First-principles data

## a-Al2O3 with a surface OH coverage of 7.2 per nm², SiCl4 adsorbed, at a gas pressure of 10 Pa, in a 1.11 nm² simulation cell
transition-state theory on rev-vdW-DF2//r2SCAN+rVV10 results
remark: not checked against measurements; includes a surface proton's move; one patch of a glass that a learned potential made; the slab has a lower form
log10 of the equilibrium fractional coverage by the intact molecule at 250 °C, ignoring reactions: -7.5

## amorphous Si3N4 with surface densities of 4.3 NH2 and 4.3 NH per nm², tricarbonyl(1,3-cyclohexadiene)ruthenium adsorbed on a full inhibitor layer of acetylacetone (enol) (bound by Hacac + NH2* → C5H7O2* + NH3; 3.4 per nm²), at a gas pressure of 10 Pa, in a 1.16 nm² simulation cell
transition-state theory on optB88-vdW//r2SCAN+rVV10 results
remark: not checked against measurements; one patch of a glass that a learned potential made; the slab has a lower form; with estimated vibrations
log10 of the equilibrium fractional coverage by the intact molecule at 250 °C, ignoring reactions: -7.4